DFT results

With HISS, we obtain for a near-interfacial (V_In + 2 H) defect in the a-Al$_{2}$O$_{3}$/bixbyite In$_{2}$O$_{3}$(001) heterostructure (distance to interface 1: 3.7 Å, bixbyite In$_{2}$O$_{3}$ side) (remark: one site in one model; a metastable level in HSE06; the same calculation in HSE06 missed its lab check) an ε(+2/+1) relative to the valence band maximum of bixbyite In$_{2}$O$_{3}$ of 1.71 eV and an ε(+1/0) relative to the valence band maximum of bixbyite In$_{2}$O$_{3}$ of 1.11 eV.